Simulation summary

[transition-state theory on ωB97M-V//r2SCAN+rVV10] amorphous Si3N4 with 4.3 NH2 and 4.3 NH per nm², trichloro(cyclopentadienyl)hafnium adsorbed on a full inhibitor layer of acetylacetone (enol) (bound by Hacac + NH2* → C5H7O2* + NH3; 3.4 per nm²), less one molecule per cell,, 1.16 nm² cell, gas at 10 Pa (remark: not checked against measurements; one patch of a glass that a learned potential made; the slab has a lower form; with estimated vibrations): log10(equilibrium coverage) of the molecularly adsorbed species at 250 °C, as a fraction of sites and with reactions neglected = -6.6
[transition-state theory on rev-vdW-DF2//r2SCAN+rVV10] amorphous SiO2 surface with an OH density of 4.1 nm⁻², tetrakis(dimethylamido)zirconium adsorbed on a full inhibitor layer of bis(dimethylamino)dimethylsilane (bound by SiMe2(NMe2)2 + H* → SiC4H12N* + C2H7N; 2.1 per nm²), 1.45 nm² cell, gas at 10 Pa (remark: not checked against measurements; one patch of a glass that a learned potential made; the slab has a lower form; with estimated vibrations): log10(equilibrium coverage) of the molecularly adsorbed species at 250 °C, as a fraction of sites and with reactions neglected = -9.7
[transition-state theory on optB88-vdW//r2SCAN+rVV10] clean (0001) facet of Ru, (cyclopentadienyl)tris(dimethylamido)hafnium adsorbed on a full inhibitor layer of thiophene (bound by thiophene → C4H4S*; 2.5 per nm²), less one molecule per cell,, 1.57 nm² cell, gas at 10 Pa (remark: not checked against measurements; with estimated vibrations): log10(equilibrium coverage) of the molecularly adsorbed species at 250 °C, as a fraction of sites and with reactions neglected = -7.0
[transition-state theory on r2SCAN+rVV10] bare TiN(100) surface, bis(ethylcyclopentadienyl)ruthenium adsorbed on a full inhibitor layer of acetic acid (bound by AcOH → C2H3O2* + ½ H2; 5.6 per nm²), less one molecule per cell,, 1.78 nm² cell, gas at 10 Pa (remark: not checked against measurements; its electronic state is in doubt; with estimated vibrations): log10(equilibrium coverage) of the molecularly adsorbed species at 250 °C, as a fraction of sites and with reactions neglected = -2.3
[transition-state theory on optB88-vdW//r2SCAN+rVV10] bare W(110), Mo(CO)6 adsorbed on a full inhibitor layer of octylphosphonic acid (bound by OctPO3H2 → PC8H18O3* + ½ H2; 5.4 per nm²), less one molecule per cell,, 1.48 nm² cell, gas at 10 Pa (remark: not checked against measurements; the reference layer relaxed to a lower form; with estimated vibrations): log10(equilibrium coverage) of the molecularly adsorbed species at 250 °C, as a fraction of sites and with reactions neglected = -6.5
[transition-state theory on rev-vdW-DF2//r2SCAN+rVV10] amorphous Al2O3 surface with an OH density of 7.2 nm⁻², WCl5 adsorbed on a full inhibitor layer of (dimethylamino)trimethylsilane (bound by SiMe3(NMe2) + H* → SiC3H9* + C2H7N; 2.7 per nm²), less one molecule per cell,, 1.11 nm² cell, gas at 10 Pa (remark: not checked against measurements; one patch of a glass that a learned potential made; the slab has a lower form; with estimated vibrations): log10(equilibrium coverage) of the molecularly adsorbed species at 400 °C, as a fraction of sites and with reactions neglected = -5.2
[transition-state theory on HSE06-D3(BJ)//r2SCAN+rVV10] amorphous HfO2 surface with an OH density of 6.7 nm⁻², (cyclopentadienyl)tris(dimethylamido)hafnium adsorbed on a full inhibitor layer of 3-hexyne (bound by hexyne + H* → C6H11*; 2.5 per nm²), less one molecule per cell,, 1.19 nm² cell, gas at 10 Pa (remark: not checked against measurements; one patch of a glass that a learned potential made; with estimated vibrations): log10(equilibrium coverage) of the molecularly adsorbed species at 250 °C, as a fraction of sites and with reactions neglected = -4.3
[transition-state theory on r2SCAN+rVV10] clean (111) facet of Cu, tricarbonyl(cycloheptatriene)molybdenum adsorbed, 0.88 nm² cell, gas at 10 Pa (remark: the adsorbed molecule has a nearly broken bond): log10(equilibrium coverage) of the molecularly adsorbed species at 250 °C, as a fraction of sites and with reactions neglected = -0.8